Simulation summary

We ran SG4 on neutral antisite Ru on the Ir sublattice (site 2 of 2) in tetragonal intermetallic Sc4RuIr3 (I4/mmm, No. 139) (simulation box of 32 atoms) and found that its density of states within about 0.4 eV of the Fermi energy is 0.365 states/eV per atom.
When a neutral W vacancy (site 1 of 3) in orthorhombic intermetallic TaNbW6 (Cmmm, No. 65) (32 atoms per supercell, pure elements as reference) is calculated with r2SCAN+rVV10+SOC (remark: doubtful: it includes the strain energy of another functional's geometry), the E_form is 3.99 eV.
We ran DFT-HSE06 on Cd incorporated on the Mg sublattice (site 2 of 5) in tetragonal intermetallic Mg14InSn (P4/mmm, No. 123) (sublattice concentration 1/28) and found that its density of states within about 0.4 eV of the Fermi energy is 0.347 states/eV per atom.
When hexagonal intermetallic VAl5 (P6322, No. 182) is calculated with DFT-HSE06 (remark: doubtful: it includes the strain energy of another functional's geometry), the heat of formation is -0.18 eV/atom.